Calculated properties

With SevenNet-0 (machine-learned potential), we obtain for rhombohedral CsRbO6Cl2 (R3m) a bulk modulus K of 13 GPa.
With PET-MAD-S 1.6+D3(BJ) (machine-learned potential), we obtain for triclinic In4YGaAl6N12 (P1) a bulk modulus K of 175 GPa.
Calculations on Sc3In5BAl3N12 (P31m) with DFT (PBEsol) yield a bulk modulus K of 160 GPa.
Calculations on tetragonal In5As4Sb (I-4m2) with DFT (PBEsol) yield a bulk modulus K of 53 GPa.
Calculations on cubic Rb3NaF4 (Pm-3m) with DFT (PBEsol) yield a bulk modulus K of 32 GPa.
Calculations on monoclinic Al2Ga2PBi2Sb (C2) with PET-MAD-S 1.6 (machine-learned potential) yield a bulk modulus K of 52 GPa.
With Stillinger-Weber (force field), we obtain for orthorhombic Hg5Se2Te3 (Imm2) a bulk modulus K of 46 GPa.
With SevenNet-l3i5 (machine-learned potential), we obtain for monoclinic In3AlGa2Zn3O12 (Cm) a bulk modulus K of 157 GPa.
With PET-OMat-S (machine-learned potential), we obtain for trigonal PdNi2 (P-3m1) a bulk modulus K of 187 GPa.
With MACE-MPA-0 (machine-learned potential), we obtain for hexagonal Cu2CdSn (P-6m2) a bulk modulus K of 67 GPa.
With DFT (PBEsol), we obtain for tetragonal Ge5SiN8 (I-4) a bulk modulus K of 204 GPa.
When Li (Im-3m) is measured, the bulk modulus is 12 GPa (298 K). Calculations on cubic Li (lithium) (Fm-3m) with MACE-MPA-0 (machine-learned potential) yield a bulk modulus K of 13 GPa.
Calculations on monoclinic FeTeS (P21/c) with MACE-MPA-0 (machine-learned potential) yield a bulk modulus K of 93 GPa.
Calculations on SnGeSeTe (R3m) with PET-MAD-S 1.6 (machine-learned potential) (remark: doubtful: it relaxed to a cell whose proportions differ from the given one's by over 8%) yield a bulk modulus K of 28 GPa.
With PET-OMat-S (machine-learned potential), we obtain for Si6SnGe5 (P31m) a bulk modulus K of 68 GPa.
With MACE-MPA-0+D3(BJ) (machine-learned potential), we obtain for monoclinic Zn2GaAlIn2O8 (C2/m) a bulk modulus K of 164 GPa.
With DFT (PBE), we obtain for CaGa2GeTe (P63mc) a bulk modulus K of 39 GPa.
Calculations on monoclinic Ni2Pd2GeSi3 (Pm) with PET-OMat-S (machine-learned potential) yield a bulk modulus K of 142 GPa.
Calculations on monoclinic Al2ScGaO6 (Cm) with SevenNet-l3i5 (machine-learned potential) yield a bulk modulus K of 149 GPa.
Measurements on InN (wurtzite, P63mc) find a bulk modulus of 140 GPa (X-ray). With vdW-DF-C09, we obtain for cubic InN (indium nitride) (F-43m) a bulk modulus K of 123 GPa.
With PET-OMAD-S (machine-learned potential), we obtain for KSi3P3 (Pnma) a bulk modulus K of 25 GPa.
With PET-OMAD-S (machine-learned potential), we obtain for cubic BaSr3S4 (Pm-3m) a bulk modulus K of 49 GPa.
With EAM (force field), we obtain for cubic Ti4Fe3Co (Im-3m) a bulk modulus K of 139 GPa.
Calculations on TaNbC (P3m1) with DFT (PBE) yield a bulk modulus K of 240 GPa.